PBEsol gives a neutral vacant tungsten site in TaWSi$_4$ [#65] (36 atoms per supercell, pure elements as reference) an energy of formation of 4.51 eV. PET-MAD-S 1.6+D3(BJ) (machine-learned potential) predicts that a neutral vacant cadmium site in CdHgSSe [#156] (36 atoms per supercell, pure elements as reference) has an energy of formation of 3.20 eV.